According to PBEsol, Co diffusion in bulk Cu (remark: the same calculation in r2SCAN missed its lab check) has a migration barrier of the pair of substitutional Co and a vacancy on Cu sites of 1.11 eV.
At the r2SCAN level, an O atom (bonded to 1 In, 1 Ga and 2 Zn; 2.75 Å from the defect) at an O vacancy holding one H (charge -1; as H on metal; the missing O was bonded to 2 In and 2 Zn; nearest metals Zn at 1.9 Å, In at 2.1 Å, Zn at 2.7 Å, In at 3.0 Å and Ga at 3.2 Å) in amorphous multicomponent oxide with In, Ga and Zn cations in a mole ratio of 1:1:2 (remark: not checked against measurements; a learned potential made the glass; metals trap two of the electrons, and in HSE06 such forms are almost never as stable as charge +1; without the cell's charged background, about 0.2 eV higher per unit of positive charge; with the core hole its sign may differ) shows an initial-state O 1s binding-energy shift (relative to its element's mean in the defect-free film) of 0.49 eV and an initial-state O 1s binding-energy shift (relative to the same atom without the defect) of 0.26 eV.